| crystal | symmetry | system | theory | a [Å] | cell length b [Å] | c-axis lattice parameter [Å] | crystal density [g/cc] | mean NN distance [Å] | shortest Co–neighbor distance in the first coordination shell [Å] |
|---|---|---|---|---|---|---|---|---|---|
| SnPtCo2O4 | C2/m | +1.6% biaxial strain in the (001) plane | DFT (PBEsol) | 12.66 | 2.946 | 4.763 | 9.362 | 1.953 | 1.872 |